Simulation summary

Sr2Au2InGa5 (C2) / DFT-PBEsol / average DOS within approximately ±0.2 eV of the Fermi level: 0.374 states/eV per atom / Hill-averaged shear modulus GH: 29.45 GPa / E_VRH: 77.03 GPa / Poisson's ratio from the Hill-averaged bulk and shear moduli: 0.308 / aggregate compressional wave velocity VP: 3.643 km s⁻¹ / transverse sound velocity vt of the polycrystalline aggregate: 1.920 km s⁻¹
ErZrCo2 (#225), -1.5% (110) biaxial strain / DFT-r2SCAN / average DOS within approximately ±0.2 eV of the Fermi level: 0.423 states/eV per atom / average electron speed at the Fermi level: 5.258 10⁵ m/s / spin polarization near EF: 34.93 % / maximum spin magnetic moment on a single atom: 2.689 Bohr magnetons
Hf4CrC2N3 (#107) / AM05 (remark: not the ground state) / average DOS within approximately ±0.2 eV of the Fermi level: 0.406 states/eV per atom / spin polarization near EF: 35.74 % / maximum spin magnetic moment on a single atom: 1.763 Bohr magnetons
η2-AlCu (C2/m), +0.75% biaxial strain in the (001) plane / BLYP / average DOS within approximately ±0.2 eV of the Fermi level: 0.221 states/eV per atom / energy difference ΔE with respect to the unstrained lattice: 1.035 meV atom⁻¹ / average in-plane stress (σxx + σyy)/2 (tensile > 0): 1.442 GPa
Y2AsSb (#123) / sX-LDA / average DOS within approximately ±0.2 eV of the Fermi level: 0.082 states/eV per atom
TiWCSi (R3m), -1.2% biaxial strain in the (0001) plane / MGGAC / average DOS within approximately ±0.2 eV of the Fermi level: 0.729 states/eV per atom / average electron speed at the Fermi level: 3.976 10⁵ m/s
RhNiZnGa (#216), +3.6% biaxial strain in (110), no Poisson relaxation / OFR2 / average DOS within approximately ±0.2 eV of the Fermi level: 0.528 states/eV per atom / average electron speed at the Fermi level: 4.385 10⁵ m/s / energy difference ΔE with respect to the unstrained lattice: 35.78 meV atom⁻¹ / average in-plane stress (σxx + σyy)/2 (tensile > 0): 12.55 GPa
NaBe4Sb3 (R-3m) / SCAN+rVV10 / average DOS within approximately ±0.2 eV of the Fermi level: 0.102 states/eV per atom
Zn2EuSb2 (#164) / rMS-RPBEl / average DOS within approximately ±0.2 eV of the Fermi level: 0.710 states/eV per atom / spin polarization near EF: 91.60 % / maximum spin magnetic moment on a single atom: 6.610 Bohr magnetons
UIr2Ge2 (#139), +3% biaxial strain in (001), no Poisson relaxation / DFT-HSE06 (remark: not the ground state) / average DOS within approximately ±0.2 eV of the Fermi level: 0.306 states/eV per atom / spin polarization near EF: 17.90 % / maximum spin magnetic moment on a single atom: 2.783 Bohr magnetons
CoCu2In4 (#166) / HISS / average DOS within approximately ±0.2 eV of the Fermi level: 0.277 states/eV per atom / spin polarization near EF: 18.10 % / maximum spin magnetic moment on a single atom: 1.758 Bohr magnetons
ScAgZnAl (#216) / DFT-HSE06 / average DOS within approximately ±0.2 eV of the Fermi level: 0.257 states/eV per atom / average electron speed at the Fermi level: 9.467 10⁵ m/s / Hill-averaged shear modulus GH: 37.65 GPa / E_VRH: 99.46 GPa / elastic tensor component C11: 117.0 GPa / elastic tensor component C12: 80.35 GPa
Nb3Au (#129) / DFT-r2SCAN / average DOS within approximately ±0.2 eV of the Fermi level: 0.836 states/eV per atom
TaTi4W5 (P4/mmm) / DFT-r2SCAN / average DOS within approximately ±0.2 eV of the Fermi level: 1.429 states/eV per atom / elastic tensor component C11: 260.8 GPa / elastic tensor component C12: 174.9 GPa / elastic tensor component C13: 186.5 GPa / elastic tensor component C33: 262.4 GPa / elastic tensor component C44: 46.52 GPa
PdFe6 (#12) / DFT-PBEsol / average DOS within approximately ±0.2 eV of the Fermi level: 0.777 states/eV per atom / spin polarization near EF: -35.05 % / maximum spin magnetic moment on a single atom: 2.675 Bohr magnetons
Zr3AlN (#63), [010] axis strained by +3%, remaining dimensions unchanged / DFT-HSE06 / average DOS within approximately ±0.2 eV of the Fermi level: 0.399 states/eV per atom
HfCu2 (#139), using the HfAu2 cell parameters / DFT (LDA) / average DOS within approximately ±0.2 eV of the Fermi level: 0.615 states/eV per atom / average electron speed at the Fermi level: 2.731 10⁵ m/s
Ti3Pd5 (P4/mmm), +1.2% uniaxial strain along [100] / DFT-PBEsol / average DOS within approximately ±0.2 eV of the Fermi level: 0.675 states/eV per atom / energy difference ΔE with respect to the unstrained lattice: 0.297 meV atom⁻¹ / applied uniaxial stress (σ > 0 for tension): 0.504 GPa
AuAg6 (R-3m), at 10 GPa / r2SCAN+D3(BJ) / average DOS within approximately ±0.2 eV of the Fermi level: 0.256 states/eV per atom
IrRu4Ag (P3m1) / PBEsol+SOC / average DOS within approximately ±0.2 eV of the Fermi level: 0.884 states/eV per atom
Y4AuZn (#123) / AM05 / average DOS within approximately ±0.2 eV of the Fermi level: 1.407 states/eV per atom
Ni2Au (#164), using the Rh2Au cell parameters / r2SCAN+SOC / average DOS within approximately ±0.2 eV of the Fermi level: 1.023 states/eV per atom / maximum spin magnetic moment on a single atom: 0.816 Bohr magnetons / largest magnitude of the atomic orbital moment μL: 0.064 Bohr magnetons
Sc2PSe (#59), +1.5% (001) biaxial strain / HSE12 / average DOS within approximately ±0.2 eV of the Fermi level: 0.250 states/eV per atom / energy difference ΔE with respect to the unstrained lattice: 5.680 meV atom⁻¹ / average in-plane stress (σxx + σyy)/2 (tensile > 0): 3.021 GPa
NbS (P-6m2), +2.25% biaxial strain in the (0001) plane, other dimensions held / DFT-r2SCAN / average DOS within approximately ±0.2 eV of the Fermi level: 0.655 states/eV per atom / average electron speed at the Fermi level: 5.349 10⁵ m/s / energy difference ΔE with respect to the unstrained lattice: 19.43 meV atom⁻¹ / average in-plane stress (σxx + σyy)/2 (tensile > 0): 8.282 GPa
Ta3Ag (#223) / DFT-HSE06 / average DOS within approximately ±0.2 eV of the Fermi level: 1.028 states/eV per atom
PtCuAl6 (P4/mmm), at 12 GPa / LDA (VWN) / average DOS within approximately ±0.2 eV of the Fermi level: 0.345 states/eV per atom
NiTlTe (#12) / DFT-PBEsol / average DOS within approximately ±0.2 eV of the Fermi level: 0.335 states/eV per atom
YFe2C2 (#139), using the LaFe2C2 cell parameters / AM05+U / average DOS within approximately ±0.2 eV of the Fermi level: 0.664 states/eV per atom
MgPdRuGe2 (#119) / PBEsol+SOC / average DOS within approximately ±0.2 eV of the Fermi level: 0.451 states/eV per atom
Ba2SrFeS6 (#87) / OFR2 / average DOS within approximately ±0.2 eV of the Fermi level: 0.667 states/eV per atom / spin polarization near EF: -68.41 % / maximum spin magnetic moment on a single atom: 2.221 Bohr magnetons
Sc2AlSe (#160) / rSCAN / average DOS within approximately ±0.2 eV of the Fermi level: 0.612 states/eV per atom / average electron speed at the Fermi level: 3.153 10⁵ m/s
InScPt2Ga2 (#164), under an applied pressure of 5 GPa / DFT-r2SCAN / average DOS within approximately ±0.2 eV of the Fermi level: 0.393 states/eV per atom